First-principles data

LaTi3NbN5 (space group Pmm2, No. 25) was studied in r²SCAN, where its bulk modulus B_0 equals 246 GPa.
In2SeS2 (space group R-3m) was studied in r2SCAN+rVV10, where its bulk modulus B_0 equals 40 GPa.
CoGaAl2O6 (space group R3, No. 146) was studied in r²SCAN, where its bulk modulus B_0 equals 252 GPa.
IrCd4 (space group Im-3m, No. 229) was studied in r²SCAN, where its bulk modulus B_0 equals 78 GPa.
Within r²SCAN, CsTa14W2Si16N40 (space group C2) is found to have a bulk modulus B_0 of 83 GPa.
Ti6Mo2N7 (space group P4/mmm, No. 123) was studied in r²SCAN, where its bulk modulus B_0 equals 300 GPa.
Within r²SCAN, CaY12Zr2MoO24 (space group P-1) is found to have a bulk modulus B_0 of 145 GPa.
Na3H5Se4O16 (space group P-1, No. 2) was studied in r²SCAN, where its bulk modulus B_0 equals 25 GPa.
Within PBEsol, LiZrIrSi (space group F-43m) is found to have a bulk modulus B_0 of 171 GPa.
Within r²SCAN, CoHf2N4 (space group Fd-3m, No. 227) is found to have a bulk modulus B_0 of 205 GPa.
Within r²SCAN, TiSi5O12 (space group C2, No. 5) is found to have a bulk modulus B_0 of 31 GPa.
LiNi3Sn2 (space group Pnnm, No. 58) was studied in r²SCAN, where its bulk modulus B_0 equals 124 GPa.
spinel zinc indate was studied in r²SCAN, where its bulk modulus B_0 equals 157 GPa.
RbKLi2Mn4As4 (space group Cm, No. 8) was studied in r²SCAN, where its bulk modulus B_0 equals 22 GPa.
PrMnB4 (space group I4/mmm, No. 139) was studied in r²SCAN, where its bulk modulus B_0 equals 165 GPa.
Within r2SCAN+U+rVV10, W5Re2O22 (space group P-1, No. 2) is found to have a bulk modulus B_0 of 41 GPa.